{"compound": "a single Ge adatom on Rh(110)", "method": "DFT-PBEsol", "nearest-neighbor Rh distance at the saddle point of the minimum-barrier hop [Å]": 2.33, "height above the topmost atom of the clean surface at the saddle point of the lowest-barrier hop [Å]": 1.14, "Bader charge at the transition state for the most favourable hop [e]": 0.39, "magnitude of the Hirshfeld atomic spin population N↑ − N↓ of the adatom at the easiest hop's saddle point [μB]": 0.00}